Calculated properties

When an MFM capacitor at V = 0 (film: Pca21 ZrO₂ (001), both electrodes: Zr (0001)) (8 cation planes thick, hcp Zr strained to fit the film, abrupt single-domain model, polarization counted from cubic fluorite) is calculated with PBEsol with a finer k-mesh on r2SCAN+rVV10 geometries (remark: the same calculation in r2SCAN+rVV10 missed its lab check; the electrode is strained by up to 6.2%; an electrode reconstructed; includes any change in the interface's bonding), the change in the electron barrier on polarization switching (pointing away from the electrode minus toward it) is -0.20 eV.
We ran PBEsol with a finer k-mesh on r2SCAN+rVV10 geometries on a P4mm PbTiO₃(001) slab between two SrO-terminated SrRuO₃(001) electrodes held at the same potential (17 cation planes thick, ending in TiO2, cubic perovskite SrRuO3 strained to fit the film, abrupt single-domain model, with Zr in place of all the outermost cations at its top interface, at the bottom electrode) (remark: the same calculation in r2SCAN+rVV10 missed its lab check; sensitive to spin; a band edge is near the Fermi level in r2SCAN+rVV10, so carriers may spill into the film; carriers spilled into the film in r2SCAN+rVV10, so barriers and fields reflect a pinned band edge, not the interface; includes any change in the interface's bonding) and found that its change in the electron barrier on polarization switching (pointing away from the electrode minus toward it) is 1.63 eV.
When a capacitor at V = 0 (film: wurtzite Al₀.₆₇Sc₀.₃₃N (0001), both electrodes: TiC (111) with C termination) (8 cation planes thick, ordered alloy with zigzag chains of the rarer cation, rock-salt TiC strained to fit the film, single domain) is calculated with LDA on r2SCAN+rVV10 geometries (remark: the same calculation in r2SCAN+rVV10 missed its lab check; the electrode is strained by up to 7.1%; an electrode reconstructed; an interface reacted; a band edge is near the Fermi level in r2SCAN+rVV10, so carriers may spill into the film; includes any change in the interface's bonding), the change in the electron barrier on polarization switching (pointing away from the electrode minus toward it) is 1.36 eV.
When an MFM capacitor at V = 0 (film: Pca21 Hf₀.₅Zr₀.₅O₂ (111), both electrodes: Ru (0001)) (6 cation planes thick, ordered alloy, hcp Ru strained to fit the film, abrupt single-domain model, polarization counted from cubic fluorite, with 1/2 F added for each outermost cation at its top interface, at the top electrode) is calculated with RPBE on r2SCAN+rVV10 geometries (remark: the same calculation in r2SCAN+rVV10 missed its lab check; includes any change in the interface's bonding), the change in the electron barrier on polarization switching (pointing away from the electrode minus toward it) is -0.34 eV.
We ran spin-polarized r2SCAN+rVV10 on geometries relaxed without spin on a P4mm PbTiO₃(001) slab between two SrO-terminated SrNbO₃(001) electrodes held at the same potential (17 cation planes thick, ending in TiO2, cubic perovskite SrNbO3 strained to fit the film, abrupt single-domain model) (remark: the same calculation in r2SCAN+rVV10 missed its lab check; sensitive to the k-mesh; carriers spilled into the film in r2SCAN+rVV10, so barriers and fields reflect a pinned band edge, not the interface; includes any change in the interface's bonding) and found that its change in the electron barrier on polarization switching (pointing away from the electrode minus toward it) is 0.47 eV.
We ran r2SCAN+rVV10 on a shorted capacitor of tetragonal (P4mm) PbTiO3 (001) between Ni-ended NiAl(001) electrodes (17 cation planes thick, ending in TiO2, CsCl-type NiAl strained to fit the film, abrupt single-domain model) (remark: this method missed its lab check; carriers spilled into the film in r2SCAN+rVV10, so barriers and fields reflect a pinned band edge, not the interface; includes any change in the interface's bonding) and found that its change in the electron barrier on polarization switching (pointing away from the electrode minus toward it) is 1.13 eV, its change in the electron barrier on polarization switching (pointing away from the electrode minus toward it, scaled to a thick film) is 1.48 eV and its effective screening length is 0.072 Å.
We ran RPBE on r2SCAN+rVV10 geometries on a P4mm BaTiO₃(001) slab between two VO₂-terminated SrVO₃(001) electrodes held at the same potential (17 cation planes thick, ending in BaO, cubic perovskite SrVO3 strained to fit the film, abrupt single-domain model) (remark: the same calculation in r2SCAN+rVV10 missed its lab check; carriers spilled into the film in r2SCAN+rVV10, so barriers and fields reflect a pinned band edge, not the interface; includes any change in the interface's bonding) and found that its change in the electron barrier on polarization switching (pointing away from the electrode minus toward it) is 0.57 eV.
We ran LDA on r2SCAN+rVV10 geometries on a P4mm BaTiO₃(001) slab between two RuO₂-terminated SrRuO₃(001) electrodes held at the same potential (17 cation planes thick, ending in BaO, cubic perovskite SrRuO3 strained to fit the film, abrupt single-domain model, with Sr in place of all the outermost cations at its top interface, at the bottom electrode) (remark: the same calculation in r2SCAN+rVV10 missed its lab check; sensitive to spin; a band edge may be pinned at the Fermi level; includes any change in the interface's bonding) and found that its change in the electron barrier on polarization switching (pointing away from the electrode minus toward it) is 0.66 eV.